DFT results

According to HSE06@PBE, a 2D sheet of CdI2-type magnesium diiodide (layer count 3) has a calculated band gap of 4.56 eV.